Simulation summary

Calculations on a (10-11)-oriented surface of alpha-MgNa2Pb (terminated by Na over NaMg) with DFT (r2SCAN) yield a surface energy σ of 0.52 J m⁻².

With hybrid DFT (HSE06), we obtain for a (100)-oriented surface of Li6NaO8RbSi2 (space group No. 12) (terminated by Rb over 2 O, from the bulk band edges) an E_vac − E_VBM of 4.77 eV.

Calculations on Si_N in BaN6 (space group No. 11) (site 2e at 0.35 0.25 0.89) with DD-RSH-CAM yield a (+3/+2) defect level above the top of the valence band of 2.27 eV, a (+3/+2) defect level below the bottom of the conduction band of 4.58 eV, a (0/−1) defect level above the top of the valence band of 3.67 eV and a (0/−1) defect level below the bottom of the conduction band of 3.18 eV.

With hybrid DFT (HSE06), we obtain for Be on Al's site next to Be on Al's site in zinc-blende AlAs (space group F-43m) an association energy (EF at the VBM, positive means attraction) of 0.34 eV, an association energy (EF at midgap, positive means attraction) of -0.40 eV, an association energy (EF at the CBM, positive means attraction) of -0.40 eV and an association energy (neutral defects, positive means attraction) of 0.34 eV.

Calculations on N_O in indium titanium oxide In2TiO5 (space group No. 62) (site 4c at 0.44 0.25 0.68, in the growth that favours it most) with r2SCAN with HSE06 band edges (remark: further charges may be stable) yield a midgap formation energy of 2.74 eV.

With hybrid DFT (HSE06), we obtain for B_Si in Al4O8Si (space group No. 12) a (+1/−1) defect level above the top of the valence band of 1.50 eV and a (+1/−1) defect level below the bottom of the conduction band of 5.13 eV.

With hybrid DFT (HSE06), we obtain for the (010) surface of Sr2SmSbO6 (space group P21/c) (ending in O over O and SrO, from the bulk band edges) (remark: 4f levels left out) a CBM depth below vacuum of 1.52 eV.

With DFT (r2SCAN), we obtain for a random alloy of ZnGe0.25Si0.75As2 (space group I-42d) a volume per atom of 21.7 Å3/atom.